Calculated properties

clean tantalum (110) surface, ordered monolayer of the phosphonic acid C11H25O4P (R-PO(OH)2 → RPO3H* + ½ H2, R = 11-hydroxyundecyl), 3.72 molecules per nm², 2 per cell by BEEF-vdW on rev-vdW-DF2 geometries (remark: not checked against measurements) => SAM formation energy per molecule vs the unfunctionalized surface and gas-phase precursor (negative if exothermic) -3.25 eV, work function of the bare surface 5.00 eV
clean wz-ZnO(10-10) surface, ordered monolayer of the thiol C11H22S (R-SH → RS* + H*, R = undec-10-enyl, H* on a surface anion), 4.47 molecules per nm², 3 per cell by r²SCAN+rVV10 on rev-vdW-DF2 geometries (remark: not checked against measurements) => SAM formation energy per molecule vs the unfunctionalized surface and gas-phase precursor (negative if exothermic) -2.71 eV
clean gold (111) surface, ordered monolayer of the thiol C11H22S (R-SH → RS* + ½ H2, R = undec-10-enyl), 4.58 molecules per nm², 1 per cell by BEEF-vdW on rev-vdW-DF2 geometries (remark: not checked against measurements; without the metal adatoms that real thiolates bind; without the herringbone reconstruction) => SAM formation energy per molecule vs the unfunctionalized surface and gas-phase precursor (negative if exothermic) -0.75 eV
clean molybdenum (110) surface, ordered monolayer of the carboxylic acid C12H25NO2 (R-COOH → RCOO* + ½ H2, R = 11-aminoundecyl), 3.58 molecules per nm², 1 per cell by rev-vdW-DF2 (remark: not checked against measurements; a carboxylate has bent over, and binds through its carbon too) => SAM formation energy per molecule vs the unfunctionalized surface and gas-phase precursor (negative if exothermic) -3.34 eV, reaction energy per unit area relative to the uncoated surface and gas-phase molecules (negative = favorable) -11.9 eV/nm²
clean rutile GeO2(110) slab, ordered monolayer of the carboxylic acid C7H6O2 (R-COOH → RCOO* + H*, R = phenyl, H* on a surface anion), 2.8 molecules per nm², 1 per cell by rev-vdW-DF2 (remark: not checked against measurements; sensitive to the slab's thickness) => SAM formation energy per molecule vs the unfunctionalized surface and gas-phase precursor (negative if exothermic) -2.19 eV, reaction energy per unit area relative to the uncoated surface and gas-phase molecules (negative = favorable) -6.1 eV/nm²
clean platinum (111) surface, ordered monolayer of the phosphonic acid C8H19O3P (R-PO(OH)2 → RPO3H* + ½ H2, R = octyl), 4.28 molecules per nm², 2 per cell by r²SCAN+rVV10 on rev-vdW-DF2 geometries (remark: not checked against measurements; includes a rearrangement of the surface) => SAM formation energy per molecule vs the unfunctionalized surface and gas-phase precursor (negative if exothermic) -1.64 eV
uncoated GaN(10-10) substrate, ordered monolayer of the thiol C7H8S (R-SH → RS* + H*, R = benzyl, H* on a surface anion), 2.43 molecules per nm², 2 per cell by r²SCAN+rVV10 on rev-vdW-DF2 geometries (remark: not checked against measurements) => SAM formation energy per molecule vs the unfunctionalized surface and gas-phase precursor (negative if exothermic) -3.44 eV
uncoated RuO2(110) substrate, ordered monolayer of the carboxylic acid C5H10O2 (R-COOH → RCOO* + H*, R = butyl, H* on a surface anion), 2.55 molecules per nm², 1 per cell by r²SCAN+rVV10 on rev-vdW-DF2 geometries (remark: not checked against measurements; r2SCAN+rVV10's magnetism here may be an artefact; without spin, though the layer may be magnetic) => SAM formation energy per molecule vs the unfunctionalized surface and gas-phase precursor (negative if exothermic) -3.28 eV